Calculated properties

isotropic Eliashberg theory in PBEsol predicts that L10 TiGa has a superconducting critical temperature Tc from the isotropic Eliashberg equations of 0.1 K.
isotropic Eliashberg theory in PBEsol predicts that γ-TiAl has a superconducting critical temperature Tc from the isotropic Eliashberg equations of 0.6 K.
isotropic Eliashberg theory in PBEsol predicts that ZrBeSi (P6_3/mmc) has a superconducting critical temperature Tc from the isotropic Eliashberg equations of 0.0 K.
Measurements on Mo3Os (Pm-3n) find a superconducting temperature of 13.1 K (A15). isotropic Eliashberg theory in PBEsol gives A15 Mo3Os (Pm-3n) a superconducting critical temperature Tc from the isotropic Eliashberg equations of 15.9 K.